Simulation summary

| Crystal | Symmetry | Functional | Remark | ω$_{max}$(Γ) [cm-1] |
|---|---|---|---|---|
| Ag2BC2 | I4/mmm | PBEsol | without LO-TO splitting | 1463 |